Computed values

compound, symmetry, system, theory, remark, formation energy E_f [eV]
monoclinic CaMg₈Al₄, "C2/m, #12", "neutral Mg-on-Al antisite, 26-atom cell, from the pure elements", GGA-PBEsol, -, 0.22
Lu2O2S, P-3m1, "neutral O vacancy, 30-atom cell, from the pure elements", r2SCAN+rVV10, -, 6.89
monoclinic InGa₃N₂As₂, "Pm, #6", "neutral In-on-As antisite (next to 3 Ga and 1 In), 32-atom cell, from the pure elements", GGA-PBEsol, -, 1.82
orthorhombic InGa₂AlAs₄, "Amm2, #38", "neutral Ga vacancy, 64-atom cell, from the pure elements", SevenNet-l3i5 (machine-learned potential), -, 1.82
trigonal CaAuAl, "P31m, #157", "neutral Ca vacancy, 27-atom cell, from the pure elements", GGA-PBEsol, -, 2.48
tetragonal WMoGeSi₃, "P4mm, #99", "neutral Mo-on-W antisite, 24-atom cell, from the pure elements", GGA-PBEsol, -, -0.48
PdAl5, I4/mcm, "neutral Al vacancy (10-fold site), 48-atom cell, Al-rich", HSE, doubtful: it includes the strain energy of another functional's geometry, 0.82
rhombohedral Mg₂YPd₄Zn, "R3̄m, #166", "neutral Y-on-Mg antisite, 32-atom cell, from the pure elements", r²SCAN, -, -0.30
RuRhAl12, Amm2, "neutral Rh vacancy, 56-atom cell, from the pure elements", PET-MAD-S 1.6 (machine-learned potential), -, 4.00
cubic Sc₂RhZn, "Fm3̄m, #225", "neutral Sc-on-Zn antisite, 32-atom cell, from the pure elements", GGA-PBEsol, -, 1.74
Nb7Au, P4/mmm, "neutral B interstitial, 32-atom cell, Au-rich", LDA, doubtful: it includes the strain energy of another functional's geometry, 0.19
tetragonal MgRh₂Ga₄, "P4₂/mnm, #136", "neutral Ga vacancy, 28-atom cell, from the pure elements", r²SCAN, -, 1.41